First-principles data

adsorbate-free Ge(100) with dimers buckled in a p(2×2) pattern relative to a-SiO2 (OH coverage 4.1 nm⁻²), initial uptake of SiHCl3 with no inhibitor, precursor at 10 Pa by transition-state theory on HSE06-D3(BJ)//r2SCAN+rVV10 (no better than guessing on published processes) (remark: r2SCAN+rVV10 missed its lab check on sticking probabilities; first steps on ideal surfaces, not a film's selectivity; one patch of a glass that a learned potential made; the slab has a lower form; this approach missed its lab check on selectivity) → base-10 logarithm of the relative uptake rate on bare germanium versus SiO2 at 400 °C 3.8